DFT results

r2SCAN predicts that Sc12Ni5Sn (Immm) has a formation energy of -0.41 eV/atom.

r2SCAN+rVV10 gives monoclinic radium iron selenide (RaFe2Se3) (#6) a formation energy of -1.08 eV/atom.